wurtzite AlN (P63mc), Y on Al's site, charge +1, spin 1/2, about Cs symmetry, nucleus: Al with 4 N at 1.86 to 1.90 Å, 5.27 Å from the atom with the most spin, mean of 2 alike by r²SCAN on HSE06 geometries → ²⁷Al quadrupolar coupling constant 2.33 MHz, Voronoi atomic spin population ρ 0.000 electrons
zinc blende AlN with Be on 4.17% of the cation sites and Ge on 4.17% of the cation sites, stress-free, one quasi-random Al44Be2Ge2N48 cell by PBEsol (remark: not checked against measurements) → relative energy (wurtzite phase = 0) 48.7 meV per formula unit
orthorhombic Ni<sub>2</sub>Si (dinickel silicide) (Pnma), vacancy-assisted Ru migration, Ni-substitutional, in a pair with V_Ni, axes chosen so that c > a > b by PBEsol on r²SCAN geometries (remark: not checked against measurements) → impurity–vacancy binding energy (positive if attractive) 0.13 eV
reactant complex of the gas-phase abstraction Ru(CH2CHCHCH2)(PhEt) + NH2 → Ru(cyclo[C(CH2CH2)CHCHCHCHCH])(CH2CHCHCH2) + NH3, doublet; PhEt: ethylbenzene by PBE0-D3(BJ)//ωB97X-D3(BJ) (remark: not checked against measurements) → relative enthalpy at 298 K (vs. separated reactants) -16.8 kJ mol⁻¹
the first intermediate in the aqueous cleavage of the Si-N bond of SiF2-NH in the ring SiF2NH(SiH2NH) (a cluster model of silicon nitride) by water (helped by H3PO4), 3 further explicit waters, etchant at 1 mol/L, associative path; at this point: adduct by ωB97M-V/SMD//B3LYP-D4 → WBI(Si–N_leaving) 0.68, IAO partial charge of the central Si 1.87 e, charge of the departing N atom in the intrinsic atomic orbital basis -1.21 e, Wiberg bond index of the newly formed Si–O bond 0.45
Ga at the coincidence-site-lattice (CSL) interface of Cu(111) and trigonal Ta<sub>2</sub>N(0001) with Ta termination, one solute per 0.72 nm² of interface, lattice-matched at 13:9 surface cells with a 13.9° twist, mismatch strain of -1.2% and -1.2% taken up by Ta<sub>2</sub>N by RPBE (remark: the same calculation in r2SCAN missed its lab check; an idealized interface, with no sites tried inside the Ta2N; the conductor would break within itself first) → Rice-Wang embrittlement energy per solute atom, signed negative for embrittlers and positive for cohesion enhancers, solute ending up on the Cu fracture surface -0.22 eV
m-phase HfO<sub>2</sub>(001) on an amorphous SiO<sub>2</sub> layer, Hf atom (bonded to 8 O at 2.05 to 2.60 Å; 3.3 Å from the defect's centre; 1.4 Å into the monoclinic HfO2 from the interface) at an O vacancy with added N (charge +2; spin moment 1 μB; 0.3 Å into the amorphous SiO2 from the interface) in a stack by HSE06 ΔSCF (remark: atoms' shifts narrowly missed their lab check; one small model of the interface; the mean of any spin-split line; includes a wider rearrangement of the stack; atoms move off their sites; the frozen core made Hf's shifts 21% too large in test molecules) → Hf 4f CLS vs. the same atom with the defect absent 0.80 eV
cubic scandium oxide (Ia-3), Sn<sub>i</sub>, in the lowest-energy configuration along its migration path by r2SCAN (remark: a rival form or path lies close; not checked against measurements) → trace of the relaxation volume tensor for q = +4, E<sub>F</sub> at the VBM 15.9 Å3, relaxation volume for q = +4, E<sub>F</sub> at the CBM 21.1 Å3
surface decomposition of CH<sub>3</sub>O* to HCHO* + H* on the Si termination of Mo<sub>5</sub>Si<sub>3</sub>(110) by harmonic transition-state theory on RPBE//rev-vdW-DF2 → base-10 logarithm of the forward reaction rate constant in s⁻¹ at 200 °C -1.6, base-10 logarithm of the forward reaction rate constant in s⁻¹ at 300 °C 1.0, base-10 logarithm of the forward reaction rate constant in s⁻¹ at 400 °C 2.7, log10 of the site-normalized backward rate constant in s⁻¹ at unit coverages, 300 °C 2.8
Pt on Si's site near the interface of pseudomorphic Si0.75Ge0.25 on Si(001), 2.1 Å into the Si0.75Ge0.25 from interface 1, at a site bonded to 4 Si, Fermi level at the VBM of Si0.75Ge0.25, against fcc Pt and Si by r2SCAN (remark: one site in one model; not checked against measurements) → E<sub>f</sub> (q = +1) 0.26 eV, E<sub>f</sub> (q = 0) 0.20 eV, E<sub>f</sub> (q = -1) 0.66 eV, E<sub>f</sub> (q = -2) 1.36 eV
gas-phase ligand exchange Co(Me-amd)2 + BH3 → CoH(Me-amd) + BH2N(C(CH3)(NCH3))(CH3), Me-amd: N,N'-dimethylacetamidinate by transition-state theory with Eckart tunneling on ωB97M-V//ωB97X-D3(BJ) (remark: not checked against measurements; in ωB97M-V at 300 °C it's limited by collisions, so only an upper bound; a far lower saddle may exist; overstated, as the saddle lies below the reactants; the pair may be trapped as a complex; a second search found a slower path, over a saddle) → log₁₀[k<sub>∞</sub>(100 °C)/(cm³ molec⁻¹ s⁻¹)] -9.2, log₁₀[k<sub>∞</sub>(200 °C)/(cm³ molec⁻¹ s⁻¹)] -9.2, log₁₀[k<sub>∞</sub>(300 °C)/(cm³ molec⁻¹ s⁻¹)] -9.1, log₁₀[k<sub>∞</sub>(400 °C)/(cm³ molec⁻¹ s⁻¹)] -9.1
hexagonal HfB<sub>2</sub> (hafnium diboride) (P6/mmm), vacancy-assisted Na migration, on the Hf sublattice, in a pair with one Hf vacancy by r2SCAN → Bader charge of Na in the lowest-energy configuration 0.79 e, local magnetic moment on Na in the most stable configuration 0 μB, ΔV<sub>rel</sub> (ground state) -1.6 Å3, minimum Na-B distance in the ground state 2.51 angstrom, minimum Na-Hf distance in the ground state 3.12 angstrom
amorphous oxide with a metal composition of In:Ga:Zn = 1:4:1, Zn atom (neighbours O at 1.91, 1.96 and 2.04 Å; H at 1.72 Å; nearest metal Zn at 2.76 Å; 1.72 Å from the defect) at an O vacancy holding two H (charge 0; as two H on metals; the missing O was bonded to 1 In, 1 Ga and 2 Zn; nearest metals Zn at 1.9 Å, Zn at 2.0 Å, In at 2.2 Å, Ga at 2.3 Å and Ga at 3.6 Å) by r2SCAN (remark: not checked against measurements; a learned potential made the glass; includes a lasting rearrangement of the glass; with the core hole its sign may differ) → initial-state Zn 1s core-level shift (CLS) from the mean Zn binding energy in the defect-free film 0.86 eV, Zn 1s binding energy shift without final-state effects, relative to the same atom in the absence of the defect 0.58 eV
α-Ga2O3 (R-3c) with Mo on 3.12% of the Ga sites (1.3×10²¹ cm⁻³), periodic array of neutral dopants, at the undoped r2SCAN lattice, no spin-orbit coupling by HSE06 on r²SCAN geometries (remark: not checked against measurements) → theoretical E<sub>g</sub> (undoped host) 4.616 eV
Co(CH<sub>3</sub>N(CH<sub>3</sub>)CH<sub>2</sub>CHN(CH<sub>3</sub>)CH<sub>3</sub>) adsorbed at the Co/Si-terminated (110) face of CoSi<sub>2</sub> by optB88-vdW//rev-vdW-DF2 (remark: the same calculation in rev-vdW-DF2 missed its lab check) → formation energy referenced to solid Co and gas-phase CH<sub>4</sub>, NH<sub>3</sub> and H<sub>2</sub> 3.56 eV
bulk PbF2 (Fm-3m), etch reaction PbF2(s) + HCl(g) → PbFCl(g) + HF(g) by RPBE//r²SCAN+rVV10 (remark: only r2SCAN+rVV10 has a lab check's verdict) → overall reaction energy per removed atom 1.04 eV
strained Si<sub>0.75</sub>Ge<sub>0.25</sub>(001)-(2×1):H, lattice-matched in plane to Si (−1.0%), with the reaction site excluded from the H coverage, reaction Cl* + H* → HCl(g) (recombinative desorption) at neighbouring atoms of two dimers in one row (Si-Cl and Ge-H), 2.36 nm² slab cell by r²SCAN+rVV10 (remark: one random arrangement of the alloy) → ZPE contribution to the reaction energy, taken to the separated products -0.07 eV
gas-phase ligand exchange TiCpCl3 + Al(CH3)3 → Ti(CH3)Cl3 + Al(CH3)2Cp by ωB97M-V//ωB97X-D3(BJ) (remark: not checked against measurements) → molar reaction enthalpy Δ<sub>r</sub>H at T = 298 K 94.3 kJ mol⁻¹, ΔG of reaction at 100 °C and 1 bar 93.9 kJ mol⁻¹, ΔG of reaction at 200 °C and 1 bar 93.6 kJ mol⁻¹, ΔG of reaction at 300 °C and 1 bar 93.1 kJ mol⁻¹, ΔG of reaction at 400 °C and 1 bar 92.6 kJ mol⁻¹
gaseous BMe2(O2CH), name: (formato)dimethylborane by binary-encounter-Bethe (BEB) theory on G0W0 levels//ωB97X-D3(BJ) (remark: not checked against measurements) → total electron-impact ionization cross section at 12 eV 0.0568 Å², total electron-impact ionization cross section at 15 eV 1.06 Å², total electron-impact ionization cross section at 20 eV 3.78 Å², total electron-impact ionization cross section at 30 eV 8.12 Å², total electron-impact ionization cross section at 50 eV 12.0 Å², total electron-impact ionization cross section at 70 eV 13.0 Å²
hexagonal boron nitride, Si<sub>B</sub>–H<sub>i</sub> pair, at the measured lattice, charge 0, atom: N with 2 B at 1.43 Å and 1 Si at 1.68 Å, 1.7 Å from the defect by r2SCAN → ground-state partial charge on nitrogen from Bader analysis -2.26 e, change in N Bader charge relative to the perfect crystal -0.04 e
zinc-blende InP (F-43m), interstitial P, charge -1, C2 symmetry, local vibrational mode: the 4th highest of 4 found about its light atoms, in a phonon gap by r2SCAN (remark: may depend on the cell's size and k-points) → vibration angle of the defect's P atom from a ⟨110⟩ direction 14 °
monoclinic zirconia, C<sub>O</sub>–Si<sub>Zr</sub> pair, net charge +3, electron spin 1/2, host O site with 3 bonds to Zr averaging 2.09 Å, symmetry close to C1 by PBEsol on HSE06 geometries → total spin population on the C atoms 0.48 electrons, total spin population on the O atoms 0.33 electrons, total spin population on the Si atoms 0.02 electrons, total spin population on the Zr atoms 0.17 electrons
gaseous Ni(PF3), name: (trifluorophosphine)nickel by binary-encounter-Bethe (BEB) theory on G0W0 levels//ωB97X-D3(BJ) (remark: not checked against measurements) → σ<sub>max</sub> (total electron-impact ionization) 11.6 Å², E(σ<sub>max</sub>) for electron-impact ionization 111 eV
H-covered Si(110), reaction H* + H* → H2(g) (recombinative desorption) at two top atoms that face each other across a trough (Ge-H and Ge-H), 1.25 nm² cell by rev-vdW-DF2//r²SCAN+rVV10 (remark: r2SCAN+rVV10 missed its lab check on barriers) → reaction barrier 1.69 eV, ΔE‡_rev (adsorbed products) 0.12 eV
gas-phase protolysis NbH3Cp2 + CH3OH → NbH3(CH3O)Cp + CpH by ωB97M-V//ωB97X-D3(BJ) (remark: this method missed its lab check on transition metals' reaction enthalpies) → molar reaction enthalpy Δ<sub>r</sub>H at T = 298 K 96.7 kJ mol⁻¹, ΔG of reaction at 100 °C and 1 bar 81.4 kJ mol⁻¹, ΔG of reaction at 200 °C and 1 bar 77.9 kJ mol⁻¹, ΔG of reaction at 300 °C and 1 bar 74.6 kJ mol⁻¹, ΔG of reaction at 400 °C and 1 bar 71.3 kJ mol⁻¹
hydrolytic splitting of the SiF<sub>3</sub>-OB(OH)<sub>2</sub> cluster (borosilicate glass model) at its Si-O linkage by H<sub>3</sub>O⁺ in acidic aqueous solution, 3 added explicit waters, c(etchant) = 1 mol/L, along the associative path by PBE0-D3(BJ)/SMD//B3LYP-D4 (remark: this method missed its lab check; probably too high, as the hydronium must stay beside the bond) → G(TS4) − G(separated reactants) for Si-O cleavage at 25 °C 59.8 kJ mol⁻¹
PF<sub>3</sub>-precovered (1.7 nm⁻²), Si-terminated NiSi<sub>2</sub>(111) with adsorbed SiHCl<sub>3</sub>, simulation cell of 1.15 nm² in the surface plane by rev-vdW-DF2 → chlorine–silicon bond length in the adsorbate 2.05 angstrom, silicon–hydrogen bond length in the adsorbate 1.48 angstrom
Zr_Al near the a-ZrO<sub>2</sub>/a-Al<sub>2</sub>O<sub>3</sub> interface, at a depth of 1.0 Å in amorphous Al<sub>2</sub>O<sub>3</sub> from interface 1, 5-fold coordinated by O by HSE06 (remark: one site in one model; shallow levels aren't counted) → thermodynamically stable charge state with E<sub>F</sub> at the valence band maximum of amorphous ZrO<sub>2</sub> 1 e, q(E<sub>F</sub> = E<sub>CBM</sub>), a-ZrO<sub>2</sub> -1 e
CpHf(NMe2)3 adsorbed on clean Mo(110), undissociated, 0.89 molecules/nm² by r²SCAN+rVV10 (remark: this method missed its lab check; partly dissociated, with a bond stretched by over 18%) → adsorption energy E<sub>ads</sub> (negative = exothermic) -4.03 eV
C-type yttrium oxide, Zr<sub>Y</sub>–O<sub>i</sub> pair, charge 0, spin 1/2, on the Y site with 6 O at a mean 2.28 Å, about C1 symmetry, nucleus: Y with 7 O at 2.23 to 2.52 Å, 2.52 Å from the atom with the most spin by HSE06 (remark: this charge is never the stable one; the isotropic part lacks core polarization) → isotropic part of the ⁸⁹Y hyperfine tensor -0.37 MHz, Y-89 axial HFCC b (A∥ = a<sub>iso</sub> + 2b) -1.40 MHz
beta-silicon nitride (P6<sub>3</sub>/m), Ge<sub>Si</sub>–Mg<sub>Si</sub> pair, charge -1, spin 1/2, about Cs symmetry, nucleus: Si with 4 N at 1.65 to 1.77 Å, 3.48 Å from the atom with the most spin, mean of 2 alike by PBEsol on HSE06 geometries (remark: the isotropic part lacks core polarization) → ²⁹Si isotropic hyperfine coupling constant 3.73 MHz, axial component b of the ²⁹Si hyperfine tensor (A∥ = a + 2b) -0.39 MHz
LaCl<sub>3</sub>(10-10), reaction La* + 3 Cl* + 3 CH3OH(g) → La vacancy + La(OCH3)3(g) + 3 HCl(g) at a top La atom (originally bonded to 8 Cl), lateral cell area of 1.96 nm² by ωB97M-V//r²SCAN+rVV10 (remark: r2SCAN+rVV10 missed its lab check on which materials etch) → overall reaction energy per removed atom 7.26 eV